DFT results

double perovskite Cl6Cs2NaSb, neutral O in an interstitial position (O(i)), 30-atom cell, from the pure elements | AM05 (remark: doubtful: it includes the strain energy of another functional's geometry) | formation energy: 0.79 eV